DFT results

The reaction O-H* + Mo(NMe2)4 → O-Mo(NMe2)3* + HNMe2 (Mo(NMe2)4 = tetrakis(dimethylamido)molybdenum) on methylated amorphous SiO2 (a model of SiOCH), with 2.8 Si-CH3 and 1.4 OH per nm² (1.45 nm² cell) was studied in ωB97M-V//r2SCAN+rVV10 (remark: r2SCAN+rVV10 missed its lab check on barriers; one patch of a glass that a learned potential made; the slab may have a lower form), where its activation barrier relative to the adsorbed state equals 0.12 eV and its saddle-point energy relative to the isolated reactants equals -0.80 eV.

The etch step *WO2F + *F → WO2F2(g) (the W is an adatom, and takes F from the terrace) on W(110) with a terrace F coverage of 3.5 nm⁻² (1.13 nm² supercell) was studied in r2SCAN+rVV10 (remark: not checked against measurements; other bonds change too; the saddle may be that of another motion), where its activation barrier equals 0.31 eV, its ETS − E_products(ads) equals 0.19 eV and its overall barrier height with desorption, max(Ej − Ei) for state j after state i equals 4.51 eV.

CH3NHC(ads) → CH3NC(ads) + H(ads) on Si-terminated RhSi(011) (MnP type, axes b < a < c) was studied in harmonic transition-state theory on RPBE//rev-vdW-DF2, where its lg(k_fwd/s⁻¹) at 200 °C equals 3.6, its lg(k_fwd/s⁻¹) at 300 °C equals 5.3, its lg(k_fwd/s⁻¹) at 400 °C equals 6.5 and its log10 of the reverse rate constant in s⁻¹ at 300 °C, per site at unit coverages equals 4.1.

Within HSE06 on r2SCAN geometries, an O atom (bonded to 3 In; 3.12 Å from the defect) at an O vacancy holding two H (charge +2; as one H on metal and a hydroxyl; the missing O was bonded to 4 In; nearest metals In at 2.0 Å, In at 2.3 Å, In at 2.4 Å, In at 2.7 Å and In at 3.6 Å) in amorphous 2:1:1 indium-gallium-zinc oxide (remark: such values missed their lab check; a learned potential made the glass) is found to have a ¹⁷O C_Q of 5.10 MHz.

the Sc–Ta pair (neutral atoms, isolated) (lowest-lying state found, central collision (b = 0), energy in the centre-of-mass frame) was studied in scalar-relativistic CCSD(T) (remark: not checked against measurements; lacks spin-orbit coupling, which matters here), where its r_min(E = 3 eV) equals 1.706 Å, its r_min(E = 10 eV) equals 1.527 Å, its r_min(E = 30 eV) equals 1.323 Å and its r_min(E = 100 eV) equals 1.064 Å.

a peroxide center from intrinsic hole trapping (q = +2) in amorphous indium-gallium-zinc oxide with a metal atom ratio of 1:3:6 (within a few Å of an O site at EV, initially d(O–Ga) = 1.86 Å, d(O–Zn) = 1.92 Å and d(O–In) = 2.11 Å) was studied in HSE06 (relaxed in HSE06) (remark: a learned potential made the glass; not checked against measurements, and a related check on crystals missed; one site in one model), where its (0/2+) thermodynamic transition level below the conduction band edge equals 2.16 eV and its (0/2+) thermodynamic transition level above the valence band edge equals 0.54 eV.

an isolated slab with 4 metal-atom layers built from bulk ferroelectric Pca21 HfO2 in the (101) orientation (polar c axis, OH⁻ groups added to the positive face and H⁺ ions to the negative face, 1 of each per 36 Å² surface cell) was studied in HSE06 on r2SCAN+rVV10 geometries (remark: this method missed its lab check; sensitive to the arrangement of H; the k-mesh can miss a band edge), where its bulk-based ionization potential (IP) of the positive polar face equals 7.16 eV and its ionization energy from the bulk VBM at the negative polar surface equals 7.27 eV.

An O atom (bonded to 3 In and 1 Ga; 3.48 Å from the defect) at an O vacancy (charge +2; the missing O was bonded to 2 In and 1 Ga; nearest metals In at 2.6 Å, In at 2.6 Å, Zn at 2.8 Å, In at 2.9 Å and Ga at 3.1 Å) in amorphous InGaZnO4 (cooled at 270 K/ps) was studied in DFT (r2SCAN) (remark: such values missed their lab check; a learned potential made the glass), where its ¹⁷O C_Q equals -1.12 MHz and its asymmetry parameter η of the electric field gradient tensor equals 0.84.

cerium-doped Hf0.5Zr0.5O2 in the polar Pca2_1 phase, Ce on 6.25% of cation sites (zero pressure, one Hf15Zr15Ce2O64 SQS) was studied in r2SCAN+rVV10, where its density ρ equals 8.169 g/cm3 and its effective polar optical phonon frequency equals 301 1/cm.

Within r2SCAN+rVV10//rev-vdW-DF2, Sc(cyclo[C(CH2)CHCHCHCH])(MeCp) adsorbed on Sc/Si-terminated ScSi(010) (axes c < a < b) (remark: the same calculation in rev-vdW-DF2 missed its lab check) is found to have a formation energy relative to Sc(s), CH4(g) and H2(g) of 10.39 eV.

A germanium atom occupying an indium lattice site in cubic indium phosphide (space group F-43m) (q = +1, defect density 1×10²⁰ cm⁻³, without phonon-carrier scattering) was studied in PBEsol (partly with r2SCAN force constants) + T-matrix and Boltzmann transport (remark: the same calculation in r2SCAN missed its lab check on dopants that give free carriers; the defect's scattering is probably a little low), where its lattice thermal conductivity κL at 200 K equals 45.7 W/m·K, its lattice thermal conductivity κL at 400 K equals 22.9 W/m·K and its lattice thermal conductivity κL at 600 K equals 14.4 W/m·K.

the aqueous cleavage of the Si-N bond of Si(OSiH3)(NH2)2-NHSiH3 (a cluster model of silicon oxynitride) by acid hydrolysis with H3O⁺ (3 further explicit waters, etchant at 1 mol/L, associative path) was studied in ωB97M-V/C-PCM//B3LYP-D4 (remark: this method missed its lab check; in ωB97M-V/SMD it lies below a neighboring minimum, so is no barrier from that side), where its Gibbs free energy change from the isolated reactants to the second transition state (hydrogen transfer) at 25 °C equals -3.3 kJ mol⁻¹ and its G(TS3, 2 H transfers) − ΣG(isolated reactants) at 25 °C equals -0.3 kJ mol⁻¹.